DFT results

Cs2KRhF6 (Fm-3m), electrons by r2SCAN + SOC → maximum power factor per unit relaxation time (PF/τ) at 300 K 14 ×10¹⁰ W/(m K² s), maximum power factor per unit relaxation time (PF/τ) at 600 K 15 ×10¹⁰ W/(m K² s), maximum power factor per unit relaxation time (PF/τ) at 900 K 12 ×10¹⁰ W/(m K² s)
Sr4LaO10B3 (Cm) by r²SCAN → mean vibrational wavenumber of the Sr sublattice 141 cm-1, mean vibrational wavenumber of the La sublattice 130 cm-1, mean vibrational wavenumber of the B sublattice 889 cm-1, mean vibrational wavenumber of the O sublattice 436 cm-1